## disordered RuO2/Ru(0001) with 3.8 OH nm⁻², a stand-in for ruthenium's native oxide, tricarbonyl(trimethylenemethane)ruthenium adsorbed on a full inhibitor layer of pyridine (bound by pyridine → pyridine*; 1.9 per nm²), less one molecule per cell,, 1.57 nm² surface unit cell
r2SCAN+rVV10 results
remark: not checked against measurements; one patch of a glass that a learned potential made
molecular ΔE_ads (negative for binding): -1.29 eV

## W(110) (clean surface), (diisopropylamino)silane adsorbed on a full inhibitor layer of aniline (bound by aniline → C6H6N* + ½ H2; 2.7 per nm²), less one molecule per cell,, 1.48 nm² surface unit cell
optB88-vdW//r2SCAN+rVV10 results
remark: not checked against measurements
molecular ΔE_ads (negative for binding): -3.24 eV

## bare Ru(0001), bis(ethylcyclopentadienyl)ruthenium adsorbed on a full inhibitor layer of FC6H4NH2 (bound by FC6H4NH2 → C6H5NF* + ½ H2; 2.5 per nm²), less one molecule per cell,, 1.57 nm² cell
optB88-vdW//r2SCAN+rVV10 results
remark: not checked against measurements
molecular ΔE_ads (negative for binding): -1.18 eV

## a-HfO2 (6.7 OH/nm²), dicarbonyl(cyclopentadienyl)cobalt adsorbed, 1.19 nm² surface unit cell
ωB97M-V//r2SCAN+rVV10 results
remark: not checked against measurements; one patch of a glass that a learned potential made
molecular ΔE_ads (negative for binding): -1.01 eV